When an H atom (of a hydroxyl; nearest O at 0.974 and 2.06 Å; its O has Zn at 1.95 Å (which has 3 O), In at 2.13 Å (4 O)) at an O vacancy holding two H (charge +2; as one H on metal and a hydroxyl; the missing O was bonded to 2 In and 1 Ga; nearest metals Ga at 1.7 Å, In at 2.0 Å, In at 2.3 Å, In at 3.6 Å and Zn at 4.6 Å) in amorphous InGaZnO₄ with a low mass density of 4.75 g cm⁻³ is calculated with LAK on r2SCAN geometries (remark: such values missed their lab check, which had only other elements; a learned potential made the glass), the electric quadrupole coupling constant C_Q of the ²H nucleus is 0.270 MHz and the EFG tensor asymmetry is 0.07.
We ran PBE0-D3(BJ)/SMD//B3LYP-D4 on HF₂⁻-induced splitting of the Zr–N bond in the oxidized zirconium nitride surface model ZrF₃-NHZr(OH)₃ under aqueous conditions (with 3 extra explicit water molecules and 1 M etchant, route where the new group first attaches to the metal) (remark: this method missed its lab check; includes the metal's uptake of water; the metal may hold too few waters; forms with a further bridge, which can be much lower, were left out) and found that its free energy of the pre-reaction complex with respect to the isolated reactants at 25 °C is -122.8 kJ/mol, its relative Gibbs energy of TS1 (Zr-F formation, 25 °C, separated reactants taken as zero) is -101.1 kJ/mol, its ΔG of the first intermediate (bond unbroken, new non-aqua ligand on the metal) vs. separated reactants at 25 °C is -173.3 kJ/mol, its ΔG(separated reactants → transition state 2) for forming the Zr–F bond at 25 °C is -135.0 kJ/mol, its G(INT2) − G(separated reactants) at 25 °C (bond intact, new non-aqua ligand on the metal) is -208.0 kJ/mol and its ΔG(separated reactants → Zr-N cleavage TS3) at 25 °C is -132.4 kJ/mol.